Simulation summary

Within RPBE, the (0001) surface of ScInO3 in R-3 (18.9 Å film) is found to have a calculated minimum direct band gap of 3.316 eV.